crystal  symmetry  theory  remark  directionally averaged hole effective mass (harmonic mean) [m_e]
ScBN2  R3m  PBE  doubtful  2.968